Computed values

With r²SCAN, from the optical spectrum, we obtain for hexagonal SrPd₃Ga₂ (space group P6/mmm, no. 191) a conduction-electron plasma energy of 4.99 eV.
With r2SCAN meta-GGA, we obtain for cubic NiGaAl (space group F-43m, no. 216) an average C_abs/V of a small sphere in water (λ = 700–1350 nm) of 1.9 μm² per μm³ and an average C_abs/V of a small sphere in water (λ = 400–700 nm) of 23.1 μm² per μm³.
Calculations on hexagonal Na₂LiSb (space group P6₃/mmc, no. 194) with r2SCAN meta-GGA yield a theoretical minimum direct band gap of 1.28 eV.
Calculations on monoclinic CaPO₃ (space group C2/m, no. 12) with r2SCAN meta-GGA (remark: without LO-TO splitting) yield a highest phonon wavenumber at q = 0 (without LO–TO splitting) of 1052 1/cm.
Calculations on cubic Ca₄Ir₇As₆ (space group Im-3m, no. 229) with r2SCAN meta-GGA yield a formation energy of -0.74 eV atom⁻¹.
Calculations on Tl2SrI4 (space group I4/mmm) with r²SCAN+rVV10 yield a formation energy of -1.20 eV atom⁻¹.
Calculations on cubic perovskite CsCaCl₃ (space group Pm-3m, no. 221) (temperature: 300) with self-consistent phonons (a learned potential corrected by PBEsol, on DFT's structure as the potential relaxed it when warm) yield a lowest static phonon frequency in the superlattice at 300 K (SCPH, PBEsol-corrected potential) of 23 1/cm, a static ω_min of the cell-doubling modes (SCPH, 300 K, PBEsol-corrected potential) of 23 1/cm, a static frequency of the lowest zone-centre optic mode at 300 K from SCPH using a potential corrected to PBEsol of 51 1/cm, a static SCPH frequency of the lowest Γ-point optical mode (when that mode is polar) at 300 K with a PBEsol-corrected potential of 51 1/cm, a lattice anharmonicity σ from SCPH at 300 K, structure optimised using a machine-learned force field with a PBEsol correction of 0.35 and an atomic volume at 300 K from SCPH with a PBEsol-corrected machine-learning potential of 31.35 Å3/atom.
Calculations on ZrTa (space group P4/nmm) with DFT (PBEsol) yield a constant-volume pressure rise per kelvin at 300 K from DFT-PBEsol of 2.26 MPa/K.